{"formula": "BaSrAu2Ga2Sn4", "sg": "No. 38", "xc": "PET-OMat-S (machine-learned potential)", "lowest optical phonon at the zone centre (negative if imaginary) [cm⁻¹]": 39.60}
{"formula": "Al2Te2ClBr", "sg": "No. 8", "xc": "PET-OMAD-S+D3(BJ) (machine-learned potential)", "lowest optical phonon at the zone centre (negative if imaginary) [cm⁻¹]": 34.35}
{"formula": "FePtNi10", "sg": "No. 12", "case": "-2.4% uniaxial strain along [010], other dimensions held", "xc": "EAM (force field)", "lowest optical phonon at the zone centre (negative if imaginary) [cm⁻¹]": 82.88}
{"formula": "TiO2", "sg": "Pna21", "case": "on the lattice of GeO2", "xc": "PET-MAD-S 1.6 (machine-learned potential)", "lowest optical phonon at the zone centre (negative if imaginary) [cm⁻¹]": 53.50}
{"formula": "Be4SO3", "sg": "No. 38", "case": "+1% biaxial strain in the (001) plane", "xc": "PBEsol", "lowest optical phonon at the zone centre (negative if imaginary) [cm⁻¹]": 135.5, "mean electronic relative permittivity": 3.925, "long-wavelength refractive index (mean over directions)": 1.981}
{"formula": "CaGe", "sg": "No. 63", "case": "-1.5% biaxial strain in the (001) plane", "xc": "PBEsol", "lowest optical phonon at the zone centre (negative if imaginary) [cm⁻¹]": 97.59}
{"formula": "HfCuSn", "sg": "No. 186", "case": "-2% uniaxial strain along [1-100]", "xc": "PBEsol", "lowest optical phonon at the zone centre (negative if imaginary) [cm⁻¹]": 92.17}
{"formula": "CdZn2In2O6", "sg": "No. 160", "xc": "MACE-MPA-0 (machine-learned potential)", "lowest optical phonon at the zone centre (negative if imaginary) [cm⁻¹]": 44.65}
{"formula": "Rb2NaAgTiSe4", "sg": "No. 21", "xc": "r2SCAN+D3(BJ)-ATM", "lowest optical phonon at the zone centre (negative if imaginary) [cm⁻¹]": 14.04, "mean electronic relative permittivity": 4.254, "long-wavelength refractive index (mean over directions)": 2.063}
{"formula": "HfZrTi2Si2", "sg": "Cm", "xc": "PBEsol", "lowest optical phonon at the zone centre (negative if imaginary) [cm⁻¹]": 130.5, "electron-phonon coupling constant λ": 0.231, "electrons' mean free path at 300 K [nm]": 7.718}
{"formula": "Cd6S5Se", "sg": "No. 160", "xc": "Stillinger-Weber (force field)", "lowest optical phonon at the zone centre (negative if imaginary) [cm⁻¹]": 42.47}
{"formula": "HfZrPtSe6", "sg": "No. 156", "xc": "rVV10", "lowest optical phonon at the zone centre (negative if imaginary) [cm⁻¹]": 20.43}